Calculated properties

With r2SCAN+rVV10 with HSE06 band edges, we obtain for Pm-3m CsAu(110) on I4/mmm Ba2ZnN2(110) a valence offset (film less substrate) of -0.31 eV and a conduction offset (film less substrate) of -0.43 eV.